Computed values

monoclinic AgCsTe2 (C2/m) was studied in HSE06, where its theoretical bandgap equals 0.89 eV.

Within r²SCAN, the (101) surface of ScPdGa (Pnma) is found to have a surface formation energy of 1.31 J/m².

a (210)-oriented cubic Tc2VTi surface (Fm-3m) was studied in r²SCAN, where its surface formation energy equals 3.17 J/m².

Within r²SCAN, orthorhombic Zn3Sc2Si (Pmc21) is found to have a density ρ of 5.16 g/cm3, an energy relative to competing phases of 35 meV per atom, an atomisation energy per atom of 3.38 eV atom⁻¹ and an electronic density of states at the Fermi level N(E_F) of 0.19 per eV per atom.

triclinic In4Cu3AgSe8 (P1) was studied in HSE06 with spin-orbit coupling where it matters, averaged at 300 K, over all directions, where its avg. m_h* at the HSE06 level equals 0.70 m0.

Within r2SCAN+rVV10, tetragonal CdHg2MgSe4 (I-42m) is found to have an E_form of -0.65 eV atom⁻¹.

Within r2SCAN+D4, rhombohedral ThTbC (R3m) (remark: 4f moments left out; the magnetic order is undecided) is found to have a magnetization M of 0.27 Bohr magnetons per atom.

Within r2SCAN+rVV10, monoclinic Bi3La4Se (P2/c) is found to have an E_form of -1.53 eV atom⁻¹.

Within r2SCAN0, cubic Ba16AsO15 (Im-3m) is found to have a maximum local magnetic moment of 0.53 μ_B and a net magnetization of 0.00 T.

Within r²SCAN, tetragonal Co2FeMn (P4/mmm) is found to have a maximum local magnetic moment of 3.12 μ_B, a net magnetization of 2.30 T, a magnitude of the spin polarization at the Fermi level of 46 % and a FM stabilisation energy against the most favourable competing order of 191 meV per magnetic atom.

Mn3O4 (I41/amd) was studied in HSE06, where its magnetization M equals 0.00 Bohr magnetons per atom. Measurements on it find a saturation moment per atom of 0.264 μB (body-centred tetragonal).

The (210) surface of HgCd3S4 (P-43m) was studied in r2SCAN+rVV10, where its surface formation energy equals 0.58 J/m².